{"formula": "polar orthorhombic (Pca21) ZrO2 with Nd on 6.25% of the cation sites and compensating vacancies on 1.56% of the O sites", "case": "stress-free, one quasi-random Zr30Nd2O63 cell, uniform polarization reversal with oxygen crossing the cation planes, through Pbcm", "xc": "r2SCAN+rVV10", "mean anion shift relative to the cation sublattice [Å]": 0.710, "mean effective charge of an anion over its switching displacement [e]": -2.02}